According to rev-vdW-DF2, atomic nitrogen adsorbed as a layer on Mo(111) (simulation cell of 1.2 nm² in the surface plane) (remark: the surface itself rearranges) has an E<sub>form</sub> per adsorbate (mean, 8.3 nm⁻², N<sub>2</sub>(g) reference) of -1.50 eV, an E<sub>form</sub> per adsorbate (mean, 11.6 nm⁻², N<sub>2</sub>(g) reference) of -1.34 eV, an E<sub>form</sub> per adsorbate (mean, 14.1 nm⁻², N<sub>2</sub>(g) reference) of -1.21 eV, an E<sub>form</sub> per adsorbate (mean, 17.5 nm⁻², N<sub>2</sub>(g) reference) of -0.95 eV, an E<sub>form</sub> per adsorbate (mean, 19.1 nm⁻², N<sub>2</sub>(g) reference) of -0.85 eV and an E<sub>form</sub> per adsorbate (mean, 20.0 nm⁻², N<sub>2</sub>(g) reference) of -0.81 eV.
At the r2SCAN+rVV10 level, one sodium atom on free-standing monolayer 1H-WSe<sub>2</sub> with a vacancy of one tungsten and three of its selenium neighbours (cut from the upper face) (binding site reached from above the sheet) (remark: this method missed its lab check) shows a z coordinate relative to the sheet's mid-plane of 2.51 Å.
At the HSE06 ΔSCF on r2SCAN+rVV10 geometries level, an N atom (in C2H6N; bonded to 2 C, and to 2 Hf of the surface) of the adsorbed product of the step SiMe3(NMe2) → SiMe3* + NMe2* on bare m-HfO<sub>2</sub>(-111) surface (areal coverage of 0.76 per square nanometer) (remark: its lab check passed, but had no case like this; the product may have lower forms) shows a binding energy E<sub>b</sub> of the nitrogen 1s level with respect to the vacuum level of the surface without adsorbates (calibrated to one measured line) of 402.93 eV.
According to DFT-r2SCAN, an In atom (bonded to 6 O; 3.63 Å from the defect) at interstitial H (charge -1; as H on metal; nearest metals Zn at 1.7 Å, Zn at 1.7 Å, Zn at 1.8 Å, Zn at 2.8 Å and In at 3.2 Å) in amorphous In-Zn oxide (In:Zn = 1:2) (remark: not checked against measurements; a learned potential made the glass; it may ionize in a larger cell; usually not the lowest form at this charge; without the cell's charged background, about 0.2 eV higher per unit of positive charge; with the core hole its sign may differ) has an In 1s XPS binding energy shift (initial-state approximation) referenced to the mean of all In sites in the defect-free film of -0.25 eV and an In 1s BE shift (initial state only, same atom, defective minus pristine) of -0.20 eV.
At the ωB97M-V//r2SCAN+rVV10 level, the reaction O-H* + HfCl4 → O-HfCl3* + HCl at a full inhibitor layer of ethanol (bound by EtOH + OH* → C2H5O* + H2O; 4.1 per nm²), less one molecule per cell, on amorphous TiO<sub>2</sub> surface with an OH density of 4.1 nm⁻² (lateral cell area: 1.46 nm²) (remark: not checked against measurements; one patch of a glass that a learned potential made) shows an E(separated products) − E(separated reactants) of -0.72 eV.
According to HSE06 ΔSCF on r2SCAN+rVV10 geometries, an O atom (in C5H3F6O2; bonded to C, and to Si of the surface; accepting an H bond from O) of reacted hexafluoroacetylacetone (enol) (turned into C5H3F6O2 (with H from the slab, on Si)) on hydrogen-passivated Si(111) surface with one H per outermost Si atom (areal coverage of 0.87 per square nanometer) (remark: not checked against measurements; other products may be lower) has a core-level O 1s binding-energy shift (relative to O bonded to C in gaseous Hhfac) of -1.96 eV.
According to rev-vdW-DF2, atomic silicon adsorbed as a layer on Ru(10-11) (simulation cell of 0.93 nm² in the surface plane) has a mean formation energy per adsorbate at 1.1 per nm², against SiH<sub>4</sub>(g) and H<sub>2</sub>(g) of -2.08 eV, a mean formation energy per adsorbate at 4.3 per nm², against SiH<sub>4</sub>(g) and H<sub>2</sub>(g) of -1.94 eV, a mean formation energy per adsorbate at 7.6 per nm², against SiH<sub>4</sub>(g) and H<sub>2</sub>(g) of -1.65 eV, a mean formation energy per adsorbate at 9.7 per nm², against SiH<sub>4</sub>(g) and H<sub>2</sub>(g) of -1.48 eV, a mean formation energy per adsorbate at 11.9 per nm², against SiH<sub>4</sub>(g) and H<sub>2</sub>(g) of -1.36 eV and a mean formation energy per adsorbate at 15.1 per nm², against SiH<sub>4</sub>(g) and H<sub>2</sub>(g) of -1.23 eV.
At the scalar-relativistic ωB97M-V level, an isolated In⁰–Te⁰ atom pair (lowest-energy state found, zero impact parameter, as a function of c.m. collision energy) (remark: not checked against measurements) shows a turning-point distance for a collision energy of 1000 eV of 0.732 Å and a turning-point distance for a collision energy of 3000 eV of 0.528 Å.
According to r2SCAN+rVV10, the band of the N-H stretch of NH bonded to Al and Hf (one mode per cell) at the reacting site after the step N-H* + Hf(NEtMe)4 → N-Hf(NEtMe)3* + HNEtMe on saturated AlN(10-10) with one Al–NH<sub>2</sub> bond per topmost Al and one N–H bond per topmost N (lateral cell size 0.9 nm²) (remark: the product may have lower forms) has an average bond length for the stretching mode of 1.024 Å.
At the a mean-field microkinetic model on rev-vdW-DF2 (worse than guessing on published processes) level, thermal ALD of Ni2Si on Ni-terminated δ-Ni2Si(100) (axes b < a < c) from Ni(EtCp)2, then SiH4 (doses: 10 Pa for 2 s then 100 Pa for 10 s, with 5 s purges) (remark: this model missed its lab check; growth from the precursor alone may be false; the model has no sink for the precursor's carbon, so any that stays limits growth; saturation is unsure, as dense layers rebuild the surface; self-limited growth, off the film's composition, with solid C favoured; the amount may depend on the film's assumed reach; growth that counts as self-limited may still rise with the dose) shows a net Ni deposition per ALD cycle at 400 °C of 9.1 atoms/nm² and a net Si deposition per ALD cycle at 400 °C of 18 atoms/nm².
According to DFT-r2SCAN, an O atom (bonded to 2 Ga and 1 Zn; to 3 Ga without the defect; 2.84 Å from the defect) at an O vacancy holding one H (charge -1; as H on metal; the missing O was bonded to 2 Ga and 2 Zn; nearest metals Ga at 1.8 Å, Zn at 2.6 Å, Zn at 2.8 Å, Zn at 3.3 Å and Zn at 3.4 Å) in amorphous Ga-Zn-O with Ga:Zn = 1:2 (remark: such values missed their lab check; a learned potential made the glass; metals trap two of the electrons, and in HSE06 such forms are almost never as stable as charge +1; includes a lasting rearrangement of the glass) has a C_Q (e²qQ/h) of ¹⁷O of 5.02 MHz and a quadrupolar asymmetry of 0.56.
According to LAK on r2SCAN geometries, an O atom (bonded to 2 In, 1 Ga and 1 Zn; 3.75 Å from the defect) at an O vacancy (charge +2; the missing O was bonded to 3 In and 1 Ga; nearest metals Ga at 2.2 Å, In at 2.2 Å, In at 2.3 Å, In at 2.6 Å and Ga at 3.4 Å) in glassy InGaZnO<sub>4</sub> (remark: such values missed their lab check; a learned potential made the glass) has a C_Q (e²qQ/h) of ¹⁷O of 3.35 MHz.